Calculated properties

At the HSE06@PBE level, the (11-20) surface of ZnGaPS [R3m] (7.6 Å film) shows an electron affinity of 3.43 eV.
According to PW91, substitutional P on the S site (site 1 of 2) in monoclinic La₂S₂Se₂Sr [Cc, No. 9] (with 25% phosphorus) (remark: doubtful) has a net spin moment of the cell of 0.500 μB and a largest spin moment on one atom of 0.093 μB.
According to PBEsol, trigonal Nb₂Ru₉Ta(0001) surface [P3̄m1, No. 164] (film 6.7 angstroms in thickness) has a surface energy of 2.68 J/m².
According to PBEsol, a neutral Cd antisite on the Zn site (site 1 of 2) in monoclinic CdMg₂O₅Zn₂ [Cm, No. 8] (30 atoms per supercell, pure elements as reference) (remark: doubtful: it relaxed to a cell whose proportions differ from the given one's by over 8%) has a formation energy of 1.05 eV.
According to r2SCAN, a neutral Si-on-Ta antisite in TaSi5C6 [P3m1] (48-atom cell, from the pure elements) has a formation energy of -0.44 eV.
According to PBEsol, monoclinic BaN₂(010) surface [C2/c, No. 15] (film 6.5 angstroms in thickness) has a work function of 2.02 eV.
At the PBEsol level, the (010) surface of RhCuAl2 [C2/m] (7.1 Å film) shows a surface energy of 1.84 J/m².
According to LDA, hexagonal close-packed Y (remark: doubtful) has a mean Fermi velocity of 2.681 10⁵ m/s.
At the PBEsol level, trigonal Ge₇Pb [P3m1, No. 156] shows a density of states within about 0.4 eV of the Fermi level of 0.142 states/eV per atom.
According to LDA, a neutral vacant W site in hexagonal MoS₂Se₂W [P6̄m2, No. 187] (24 atoms per supercell, pure elements as reference) (remark: doubtful: it includes the strain energy of another functional's geometry) has a formation energy of 6.50 eV.
At the MACE-MPA-0 (machine-learned potential) level, orthorhombic IrRu(001) surface [Pmmn, No. 59] (film 19.0 angstroms in thickness) shows a surface energy of 3.54 J/m².
According to PBEsol, a neutral vacant As site (next to 3 Al and 1 Ga) in CuPt-ordered AlAs₂Ga (64 atoms per supercell, pure elements as reference) (remark: doubtful: it includes the strain energy of another functional's geometry) has a formation energy of 3.85 eV.
At the PBE level, trigonal C₄MoSi₃(112̄0) surface [P3m1, No. 156] (film 7.8 angstroms in thickness) shows a density of states within about 0.2 eV of the Fermi level of 0.268 states/eV per atom.
At the LAK level, the neutral H interstitial in monoclinic AlB₃N₄ [Pm, No. 6] (32 atoms per supercell, pure elements as reference) (remark: doubtful: it includes the strain energy of another functional's geometry) shows a formation energy of 3.49 eV.
At the PBE level, orthorhombic CoGe₂Ni(010) surface [Pmn2₁, No. 31] (film 10.7 angstroms in thickness) shows a mean distance to the nearest neighbour of 2.362 Å, a distance between the film's outermost nuclei of 9.890 Å and a shortest distance between two atoms of 2.350 Å.
According to PBE, fluorite-type CoSi₂(111) surface (film 12.4 angstroms in thickness) has a mean distance to the nearest neighbour of 2.303 Å, a distance between the film's outermost nuclei of 10.58 Å and a shortest distance between two atoms of 2.288 Å.
According to PBE, a neutral Sb antisite on the Ga site (site 3 of 4) in monoclinic AlGa₄Sb₅ [Cm, No. 8] (30 atoms per supercell, pure elements as reference) (remark: doubtful) has a formation energy of 1.61 eV.
According to PBE+D3(BJ), orthorhombic LiMg [Amm2, No. 38] (with -1.5% equibiaxial strain applied parallel to (101̄0)) has a density of states within about 0.4 eV of the Fermi level of 0.452 states/eV per atom.
According to PW91, cubic CNb(110) surface [F4̄3m, No. 216] (film 6.8 angstroms in thickness) has a work function of 3.98 eV. In experiments on CNb (Fm-3m), the work function is 3.8 eV.
At the r2SCAN level, Mn4Al11 [P-1] (remark: doubtful: the moment doesn't fit the electron count, so bands are partly filled on this k-mesh) shows a largest spin moment on one atom of 2.110 μB.
At the PBE level, cubic BrCl₃Na₄ [Pm3̄m, No. 221] shows a transverse speed of sound in a polycrystal of 2.376 km/s and an elastic Debye temperature of 271.9 K.
At the PBEsol level, the (11-20) surface of BeSiP2 [R3m] (9.0 Å film) (remark: doubtful: the gap is so narrow that the bands may be crossed or inverted) shows a calculated smallest direct gap of 0.615 eV.
According to PBE+D3(BJ), monoclinic GaSbSe₂Te [Cm, No. 8] has a density of states within about 0.2 eV of the Fermi level of 0.180 states/eV per atom.
At the PBE level, Si2GeSn [R3m] shows a lattice constant a of 4.112 Å and a lattice constant c of 20.34 Å.